Calculated properties

transition-state theory with Eckart tunneling on PBE0-D3(BJ)//ωB97X-D3(BJ) run on formation of ScBr2 and HBr from ScBr3 and a free H atom via gas-phase abstraction (remark: not checked against measurements; in ωB97M-V at 300 °C it's limited by the products' separation, so only an upper bound; overstated, as the saddle lies below the reactants) finished: log₁₀[k_∞(100 °C)/(cm³ molec⁻¹ s⁻¹)] = -17.3, log₁₀[k_∞(200 °C)/(cm³ molec⁻¹ s⁻¹)] = -15.2, log₁₀[k_∞(300 °C)/(cm³ molec⁻¹ s⁻¹)] = -13.9, log₁₀[k_∞(400 °C)/(cm³ molec⁻¹ s⁻¹)] = -12.9
transition-state theory with Eckart tunneling on r2SCAN-D4//ωB97X-D3(BJ) run on reaction TaBr5(g) + SiHCl3(g) → Ta(SiCl3)Br4(g) + HBr(g) (remark: not checked against measurements) finished: log₁₀[k_∞(100 °C)/(cm³ molec⁻¹ s⁻¹)] = -34.7, log₁₀[k_∞(200 °C)/(cm³ molec⁻¹ s⁻¹)] = -30.7, log₁₀[k_∞(300 °C)/(cm³ molec⁻¹ s⁻¹)] = -28.0, log₁₀[k_∞(400 °C)/(cm³ molec⁻¹ s⁻¹)] = -26.2
transition-state theory with Eckart tunneling on PW6B95-D3(BJ)//ωB97X-D3(BJ) run on the gas-phase silylation MoBr4 + SiH4 → Mo(SiH3)Br3 + HBr (remark: not checked against measurements) finished: log₁₀[k_∞(100 °C)/(cm³ molec⁻¹ s⁻¹)] = -29.7, log₁₀[k_∞(200 °C)/(cm³ molec⁻¹ s⁻¹)] = -26.0, log₁₀[k_∞(300 °C)/(cm³ molec⁻¹ s⁻¹)] = -23.5, log₁₀[k_∞(400 °C)/(cm³ molec⁻¹ s⁻¹)] = -21.7
transition-state theory with Eckart tunneling on r2SCAN-D4//ωB97X-D3(BJ) run on reaction MoOCl3(g) + Si2H6(g) → MoO(SiH3)Cl2(g) + SiH3Cl(g) (remark: not checked against measurements) finished: log₁₀[k_∞(100 °C)/(cm³ molec⁻¹ s⁻¹)] = -28.1, log₁₀[k_∞(200 °C)/(cm³ molec⁻¹ s⁻¹)] = -25.4, log₁₀[k_∞(300 °C)/(cm³ molec⁻¹ s⁻¹)] = -23.6, log₁₀[k_∞(400 °C)/(cm³ molec⁻¹ s⁻¹)] = -22.3